Computed values

Q: What does r2SCAN + SOC give for MoNiP8 [P-31c] (remark: The undoped crystal's own electrons and holes change the coefficient by 10 μV/K or more up to 10²¹ per cm³ at 300 K, up to 10²¹ at 600 K and up to 10²¹ at 900 K, and the second set's often at heavier doping and lower temperature too. Those values hang on the overlap, and on giving electrons and holes the same relaxation time. r2SCAN can close a real gap. HSE06 gives these bands no gap)?
A: The thermoelectric power of the undoped crystal at 300 K with density-of-states scattering is -32 μV/K, the thermoelectric power of the undoped crystal at 600 K with density-of-states scattering is -14 μV/K and the thermoelectric power of the undoped crystal at 900 K with density-of-states scattering is -1 μV/K.

Q: What does HSE06 + SOC give for rhombohedral S$_8$TiZr$_3$ [No. 166]?
A: The thermoelectric power of the undoped crystal at 900 K with density-of-states scattering is -299 μV/K.

Q: What does r2SCAN+U + SOC give for 2H-strontium nickelate?
A: The thermoelectric power of the undoped crystal at 900 K with density-of-states scattering is 603 μV/K.

Q: What does HSE06 + SOC give for tetragonal Cd$_2$OSe [No. 122]?
A: The thermoelectric power of the undoped crystal at 600 K with density-of-states scattering is -632 μV/K and the thermoelectric power of the undoped crystal at 900 K with density-of-states scattering is -396 μV/K.